trigonal F2 O6 P2 Ti1 (P3̄, no. 147), freestanding sheet, 2-layer-thick film | HSE06+D3 | CBM depth below vacuum: 4.8 eV
tetragonal Ag1 Cu5 (P4/mmm, no. 123) | PBEsol | compression modulus: 156 GPa